compound, symmetry, method, "near-Fermi-level density of states (DOS, window half-width ≈ 0.2 eV) [states/eV per atom]"
InHgB2C2, P-3m1, DFT (LDA), 0.336